Calculated properties

Q: What does DFT (r2SCAN) give for a (301)-oriented tetragonal Fe$_4$Rh$_3$Pd surface (P4/mmm)?
A: The surface energy σ is 2.05 J m⁻².

Q: What does r²SCAN+rVV10 give for the (011) surface of CdTe (Pnma)?
A: The surface energy σ is 0.31 J m⁻².